Simulation summary

| compound | space group | system | method | remark | result |
|---|---|---|---|---|---|
| D022 Pd3Ta | #139 | - | DFT (r2SCAN) | without LO-TO splitting | maximum zone-center phonon frequency (no LO-TO splitting) 215 cm-1 |
| PtPdH6 | #148 | biaxially strained by +0.8% in the (10-10) plane | hybrid DFT (HSE06) | - | DOS within ~0.2 eV of EF 0.107 states/eV per atom; energy relative to the unstrained structure 0.223 meV/atom; direction-averaged in-plane stress σip (positive for tension) 0.524 GPa |
| Li2MgBr4 | Cmmm | +1.5% shear strain between [100] and [001] | DFT (r2SCAN) | without LO-TO splitting | maximum zone-center phonon frequency (no LO-TO splitting) 340 cm-1 |
| PdAgSrSi2 | #119 | - | DFT (r2SCAN) | - | V/N 19.2 Å³ per atom |
| BaSn3O4 | P-62c | - | hybrid DFT (HSE06) | - | computed energy gap 2.58 eV |
| VTl3Se3S | #160 | - | DFT (r2SCAN) | - | ρ_calc 6.606 g/cc; average nearest-neighbour interatomic distance 2.544 Å; a-axis length 11.09 Å; c-axis length 6.602 Å; mean nearest-neighbour (NN) separation for sulfur 2.138 Å; mean nearest-neighbour (NN) separation for selenium 2.288 Å |
| Cd3Mg3Se2Te4 | #156 | biaxially strained by -0.5% in the (0001) plane | DFT (r2SCAN) | - | V/N 31.8 Å³ per atom |
| Cu2RhMg | #119 | - | DFT (r2SCAN) | - | DOS within ~0.2 eV of EF 0.444 states/eV per atom; avg. Fermi velocity vF 5.332 10⁵ m/s; polarization-averaged intraband plasma energy 5.380 eV; in-plane Drude plasma frequency 5.161 eV; c-axis Drude plasma frequency 5.792 eV; direction-averaged ρλ 10.67 10⁻¹⁶ Ω m² |
| BiSr2I | #166 | - | DFT (r2SCAN) | - | bulk modulus K 23 GPa |
| YBa2O3F | #129 | - | SevenNet-l3i5+D3(BJ) (machine-learned potential) | - | modulus of rigidity (Hill average) 33.41 GPa; VRH-averaged elastic modulus E 87.43 GPa; elastic stiffness coefficient c11 125.4 GPa; elastic stiffness coefficient c12 53.54 GPa; elastic stiffness coefficient c13 50.47 GPa; elastic stiffness coefficient c33 125.4 GPa |
| In2SbBi | #115 | - | DFT (PBEsol) | - | V/N 36.3 Å³ per atom |
| In2SbAsS6 | #31 | - | PET-OMAD-S (machine-learned potential) | without LO-TO splitting | maximum zone-center phonon frequency (no LO-TO splitting) 365 cm-1 |
| AgK2CsO2 | #139 | - | DFT (PBEsol) | - | formation energy per atom -0.98 eV per atom |
| Cu2Pt3W | #123 | - | DFT (r2SCAN) | doubtful | ρ(300 K) 12.8 μΩ·cm |
| Zr4Sn3HfP2 | #69 | - | MACE-MPA-0 (machine-learned potential) | without LO-TO splitting | maximum zone-center phonon frequency (no LO-TO splitting) 462 cm-1 |
| Ag2HgSnS2TeSe | P1 | - | TPSSh | - | computed energy gap 0.38 eV |
| ordered Sc0.25In0.5Al0.25N | #160 | - | DFT (PBEsol) | - | formation energy per atom -0.71 eV per atom |
| PtCaN | #123 | - | rev-vdW-DF2 | - | formation energy per atom -0.82 eV per atom |
| ordered Ru3ZnSi1.5Ge0.5 | #107 | - | DFT (r2SCAN) | - | ρ_calc 9.585 g/cc; average nearest-neighbour interatomic distance 2.506 Å; a-axis length 4.154 Å; c-axis length 17.95 Å; mean separation ⟨d⟩ between silicon and its 8 closest neighbors 2.516 Å; mean separation ⟨d⟩ between germanium and its 8 closest neighbors 2.530 Å |
| CuAuBa | #187 | - | hybrid DFT (HSE06) | - | lowest Γ-point phonon frequency excluding acoustic modes (imaginary reported as negative) 74.90 cm-1 |
| ordered Sr0.75Ca0.25Se | #65 | - | DFT (r2SCAN) | - | formation energy per atom -2.35 eV per atom |
| ordered Cs0.5Rb0.5LiHgS2 | #35 | - | PET-MAD-S 1.6 (machine-learned potential) | - | lowest Γ-point phonon frequency excluding acoustic modes (imaginary reported as negative) 32.42 cm-1 |
| AlNb3C | #221 | - | DFT (PBEsol) | - | DOS within ~0.2 eV of EF 1.295 states/eV per atom; modulus of rigidity (Hill average) 27.44 GPa; VRH-averaged elastic modulus E 78.74 GPa; elastic stiffness coefficient c11 244.8 GPa; elastic stiffness coefficient c12 179.3 GPa; elastic stiffness coefficient c44 24.38 GPa |
| LiCaAs | P63/mmc | - | DFT (PBEsol) | - | formation energy per atom -1.05 eV per atom |